Computed values

Q: What does transition-state theory on rev-vdW-DF2//r2SCAN+rVV10 give for H2 adsorbed on amorphous Ta2O5 with 4.7 OH per nm², carrying the product of O-H* + Ru(EtCp)2 → O-Ru(EtCp)* + EtCpH (1.27 nm² cell, gas at 10 Pa) (remark: not checked against measurements; one patch of a glass that a learned potential made; the adsorbed molecule has a nearly broken bond; the slab has a lower form)?
A: The log10(θ) at adsorption-desorption equilibrium for the intact molecule, 250 °C, reactions ignored is -7.6.